First-principles data

| formula | system | functional | remark | Bader charge of the reacting Cu atom at the transition state [e] | Bader charge of the reacting C atom at the transition state [e] | Bader charge of the reacting H atom at the transition state [e] |
|---|---|---|---|---|---|---|
| bare Cu(111) slab | reaction Ru(EtCp)2 → C14H17Ru* + H* (by C-H scission; Ru(EtCp)2 = bis(ethylcyclopentadienyl)ruthenium) at a full inhibitor layer of 1,2-ethanedithiol (bound by ethanedithiol → C2H5S2* + ½ H2; 6.1 per nm²), less one molecule per cell,, cell footprint 1.48 nm² | r2SCAN+rVV10 | the inhibitors move aside, over an unknown barrier; the reference layer relaxed to a lower form | 0.20 | -0.18 | -0.15 |